Simulation summary

Task: estimate the PET-MAD-S 1.6 (machine-learned potential) result for VMo$_2$ (001) [C2/m, #12] (17.4 Å film).
Answer: surface energy per unit area 3.00 J/m2

Q: What does HSE03 give for Mn3CoFe6Ni6 [I4mm] (remark: doubtful: it includes the strain energy of another functional's geometry)?
A: The Mn$_2$Fe$_3$Ni$_3$–Co$_2$Fe$_3$Ni$_3$ mixing energy (P4mm endmembers as reference) is -4.970 meV atom⁻¹.

Task: estimate the r2SCAN+rVV10 result for MnFe$_2$Ni$_3$ (100) [C2/m, #12] (3.7 Å film).
Answer: DOS near E$_F$ (about ±0.2 eV) 0.673 states/eV per atom, spin polarization P close to the Fermi level -55.39 % and maximum site-projected spin moment 3.629 μB

Task: estimate the BEEF-vdW result for Zr$_2$IrP (001) [P2$_1$/m, #11] (14.1 Å film).
Answer: electron work function 2.72 eV

Q: What does HSE06 give for In$_3$Al$_2$Sb$_5$ (100) [I$\bar{4}$m2, #119] (4.5 Å film)?
A: The ionization energy is 5.19 eV.

Task: estimate the GFN1-xTB (tight binding) result for Zr$_2$AgS$_4$ [Fd$\bar{3}$m, #227].
Answer: DOS near E$_F$ (about ±0.4 eV) 1.818 states/eV per atom

Q: What does AM05 give for Au$_3$CuGa$_2$ (010) [Pmmn, #59] (10.7 Å film)?
A: The calculated energy gap is 0.00 eV.

Task: estimate the r²SCAN result for CuAl$_8$ (100) [I4/mmm, #139] (8.4 Å film).
Answer: surface energy per unit area 1.09 J/m2